Simulation summary

Compound, System, Theory, Remark, Result
amorphous Sc0.7Al0.3O1.29N0.14 on GaN, -, dielectric-dependent PBE0, a learned potential made the glass, calculated band-gap energy of the gate insulator 5.274 eV
indium substituted for germanium or silicon at the interface between SiO2 and the Si0.75Ge0.25(001) substrate, 1.66·10¹⁴ at./cm², r²SCAN, an idealized interface; this method failed its lab check, E_seg (relative to bulk Si0.75Ge0.25) -0.12 eV
LaOs2 on CdSe(0001), -, r2SCAN with HSE06 band edges, this method failed its lab check, n-type SBH -0.77 eV; p-type SBH 2.19 eV
VZn3 deposited on GaN (10-10), -, r²SCAN, -, interfacial energy per unit area (γ_int) 1.53 J m-2
F-43m CdS (110) on P-4m2 AlGaAs2 (100) [zincblende (110)], -, r2SCAN+rVV10 with HSE06 band edges, not checked against measurements, valence-band edge of CdS above that of AlGaAs2 -1.33 eV; conduction-band edge of CdS above that of AlGaAs2 -0.97 eV
MgAg deposited on F-terminated diamond (111), -, r²SCAN, -, interfacial energy per unit area (γ_int) -4.79 J m-2
P6222 NbGe2(10-10) on I-42d ZnCN2(110), -, r2SCAN+rVV10 with HSE06 band edges, this method failed a lab check: a barrier's change between two metals on one substrate, n-type SBH 2.40 eV; p-type SBH 2.52 eV
Cd(0001) on BaF2(111) (fluorite structure), -, r2SCAN+rVV10, this method failed a lab check: a work of adhesion's change between two substrates, work of interfacial separation per unit area 0.38 J m-2; work of adhesion (limited to the metal's work of cohesion) 0.38 J m-2; contact angle 99 degrees
film of Fm-3m Ca (111) on P-3m1 Li2CeN2 (0001), -, r2SCAN+rVV10, -, minimum interfacial distance 3.27 Å; interface dipole 0.90 eV
film of R-3m Bi (01-12) on Pm-3m Rb3AuO (110), -, r2SCAN+rVV10, this method failed a lab check: work of separation, interface separation energy 0.35 J m-2
"F-43m ZnS (100) on F-43m GaP (100), lattice match 2", -, r2SCAN+rVV10 with HSE06 band edges, this method missed its lab check, conduction-band edge of ZnS above that of GaP 0.50 eV
film of Pnma ZrGe (001) on Pnma GeSe (100), -, r2SCAN+rVV10, this method failed a lab check: work of separation, interface separation energy 1.15 J m-2